When orthorhombic MoTa$_{2}$O$_{8}$ (Cmm2) (+2.25% shear strain between [010] and [001]) is calculated with HSE06@PBE (remark: doubtful: the cells may differ in a second way, such as a distortion that only some of them made, so their differences needn't come from the stated change), the calculated band gap is 2.94 eV.
When CuAlTe2 (I-42d) (+1.6% uniaxial strain along [100]) is calculated with HSE06, the calculated band gap is 2.17 eV. Experiment gives unstrained CuAlTe2 (I-42d) a band gap of 2.06 eV (approximate).
We ran HSE06 on monoclinic Au$_{6}$MnHf (C2/m) (+1.2% uniaxial strain along [010]) and found that its calculated band gap is 0.00 eV.
When trigonal Pb$_{3}$SeTe$_{2}$ (P$\bar{3}$m1) is calculated with M08-SO, the calculated band gap is 2.69 eV.